Computed values

According to r²SCAN, an O atom (bonded to 1 In, 1 Ga and 2 Zn; 3.64 Å from the defect) at an O vacancy holding one H (charge +1; as H on metal; the missing O was bonded to 1 In, 1 Ga and 2 Zn; nearest metals Ga at 2.0 Å, Zn at 2.2 Å, Zn at 2.4 Å, In at 3.0 Å and Ga at 3.1 Å) in amorphous InGaZnO4 (remark: not checked against measurements; a learned potential made the glass; without the cell's charged background, about 0.2 eV higher per unit of positive charge; with the core hole its sign may differ) has an initial-state O 1s binding-energy shift (relative to its element's mean in the defect-free film) of 0.04 eV and an initial-state O 1s binding-energy shift (relative to the same atom without the defect) of 0.02 eV.